Calculated properties

Crystal & Symmetry & Case & Method & Remark & Result & experiment \\
\hline
NaLiBa₂Bi₂ & P6̄2m, No. 189 & - & DFT (r2SCAN) & - & calculated smallest direct gap 0.907 eV & - \\
delafossite AgAlO₂ & R3̄m, No. 166 & - & DFT (LDA) & doubtful & hole mass (harmonic mean over directions) 1.256 m_e & - \\
SnGeSi₂O₈ & Immm, No. 71 & ε_[100] = +2%, uniaxial & LAK & - & volume 9.4 Å³ per atom & - \\
RuNiGeSi & Pm, No. 6 & -1% equibiaxial strain in (001) & DFT-PBE & doubtful & density of states within about 0.2 eV of the Fermi level 0.276 states/eV per atom & - \\
Zn₂GeSiN₄ & Pc, No. 7 & - & SevenNet-0 (machine-learned potential) & - & bulk modulus 176 GPa & - \\
InFeO₃ & R3̄, No. 148 & - & revTPSS & - & largest spin moment on one atom 3.953 μB & - \\
Zr₂SSe₃ & - & two-dimensional structure & DFT-PBE & - & ionization potential 6.42 eV & - \\
NiCuSe₂S₂ & P2/m, No. 10 & - & DFT-PBEsol & - & shortest distance from Se to its first shell of neighbours 2.369 Å; longest distance from Se to its first shell of neighbours 2.424 Å & - \\
Fe₃Si & Pm3̄m, No. 221 & - & DFT-PBEsol & - & density 7.420 g/cm³; mean distance to the nearest neighbour 2.492 Å; lattice constant a 3.524 Å; mean distance from the Fe site to its 12 nearest neighbours 2.492 Å & Fe3Si (Fm-3m): density = 7.191 g/cm³ (single crystal, 293 K) \\
tetragonal BaO₂ & I4/mmm, No. 139 & - & DFT (r2SCAN) & - & hole mass (harmonic mean over directions) 2.870 m_e & - \\
Co2NiAl & C2/m & - & PET-OMat-S (machine-learned potential) & - & volume 11.4 Å³ per atom & - \\
barium monoferrite (BaFe₂S₄) & - & +2.4% equibiaxial strain in (001) & MACE-MPA-0 (machine-learned potential) & - & energy relative to the unstrained cell 5.245 meV/atom; mean in-plane stress, positive in tension 1.588 GPa & - \\
CdZn₂Sb₂ & P4̄2m, No. 111 & - & DFT-PBEsol & - & volume 26.1 Å³ per atom & - \\
SnSi3 & Fmm2 & +3% uniaxial strain along [001] & DFT-PBEsol & without LO-TO splitting & top optical phonon 470 cm⁻¹ & - \\
wurtzite AlAs & P63mc & +1.2% biaxial strain in the (10-10) plane & DFT-PBEsol & - & lowest optical phonon at the zone centre (negative if imaginary) 68.95 cm⁻¹; mean electronic relative permittivity 9.690 & unstrained AlAs (phase not stated): electronic permittivity = 8.16 (printed as refractive index squared) \\
In2PAs & P-4m2 & - & LAK & - & energy relative to the P3m1 structure -9.87 meV/atom & - \\
ilmenite-type ZnSiO3 & R-3 & - & DFT-PBEsol & - & energy relative to the Imm2 structure -78.96 meV/atom & - \\
LiInO₂ & P6̄m2, No. 187 & - & DFT-PBE & - & volume 12.7 Å³ per atom & - \\
SnGeN₂ & Ima2, No. 46 & +1% equibiaxial strain in (001) & DFT-PBE & doubtful: the differences between the cells may be largely numerical noise or rounding & mean electron mass 0.28 electron masses & - \\
ZnN₄H₈Br₂ & C2/m, No. 12 & +2% equibiaxial strain in (001) & DFT-PBEsol & - & hole mass (harmonic mean over directions) 1.627 m_e; energy relative to the unstrained cell 0.872 meV/atom; mean in-plane stress, positive in tension 0.918 GPa & - \\
MnAu & C2/m & - & rSCAN & - & density of states within about 0.4 eV of the Fermi level 0.487 states/eV per atom; largest spin moment on one atom 3.987 μB & MnAu (body-centred tetragonal, c/a < 1, P4/mmm): ordered moment = 4.2 μB (for Mn) \\
SnSiO₄ & F4̄3m, No. 216 & - & r2SCAN+D3(BJ)-ATM & doubtful & hole mass (harmonic mean over directions) 2.582 m_e & - \\
ScTaN₂ & P6₃/mmc, No. 194 & [112̄0]–[0001] shear strain: +2.25% & rev-vdW-DF2 & - & density of states within about 0.2 eV of the Fermi level 0.016 states/eV per atom & - \\
Ti₂PtPdSi₄ & Pm, No. 6 & - & DFT-PBE & - & calculated band gap 0.00 eV & - \\
Pb2ZrSnO6 & Pmm2 & +2.4% biaxial strain in the (010) plane & DFT-PBEsol & - & hole mass (harmonic mean over directions) 0.623 m_e; mean in-plane stress, positive in tension 5.365 GPa & - \\
GeBi2Sb2Te7 & P-3m1 & +3% biaxial strain in the (0001) plane, other dimensions held & GLLB-SC & - & calculated smallest direct gap 0.643 eV & - \\
Ba₃P₄ & Fdd2, No. 43 & - & DFT-PBEsol & doubtful & mean electron mass 0.85 electron masses & - \\
TaMo₂CuAl₇ & Cm, No. 8 & - & PET-OMAD-S (machine-learned potential) & - & energy of formation -0.25 eV per atom & - \\
B4AsN3 & P-43m & - & DFT (LDA) & - & volume 7.5 Å³ per atom & - \\
cubic NaTaO₃ & Pm3̄m, No. 221 & at a pressure of 16 GPa & GW (G0W0 from PBEsol) & - & calculated band gap 3.96 eV & NaTaO3 (orthorhombic perovskite, Pnma) at ambient pressure: band gap = 4.0 eV \\
AlB₅N₆ & P6̄2m, No. 189 & ε_[11̄00] = -3%, uniaxial & HSE06@PBE & - & calculated band gap 5.10 eV & - \\
SnPt₂S₆ & P3̄m1, No. 164 & - & PET-OMat-S+D3(BJ) (machine-learned potential) & - & bulk modulus 50 GPa & - \\